Formula & Space group & Method & Heat of formation [eV/atom] \\
\hline
Ti2AgAl3 & P63/mmc & DFT-PBEsol & -0.31 \\